Computed values

Compound	System	Functional	Remark	Result
isolated slab with 5 metal-atom layers built from bulk P42/nmc HfO2 in the (101) orientation	(a, b, c) = (3.6, 3.6, 5.2) Å for indexing, 2:1 F-for-O exchange on both faces, 1 O replaced per face per 45 Å² cell	r²SCAN+rVV10	not checked against measurements; it may have no barrier to the lower form; only metastable	mean bond length of O bound to 4 cations (at the surface) 2.20 Å; mean Bader charge of O bound to 4 cations (at the surface) -1.34 e
free-standing (111) slab of polar orthorhombic (Pca21) ZrO2 with 5 cation layers	P ∥ c, 1 × (O → 2 Cl) per face, 46 Å² cell	r²SCAN+rVV10	not checked against measurements; it may have no barrier to the lower form; only metastable	mean bond length of O bound to 4 cations (at the polarization's negative face) 2.18 Å; mean Bader charge of O bound to 4 cations (at the polarization's negative face) -1.33 e
free-standing (111) slab of polar orthorhombic (Pca21) Hf0.5Zr0.5O2 with 8 cation layers	polar axis [001], Hf planes alternating with Zr planes, adsorbed F⁻ (positive face) and F on O sites (negative face), each at a coverage of 1 per 45 Å²	r²SCAN+rVV10	not checked against measurements	mean bond length of O bound to 4 cations (at the polarization's positive face) 2.18 Å; mean Bader charge of O bound to 4 cations (at the polarization's positive face) -1.35 e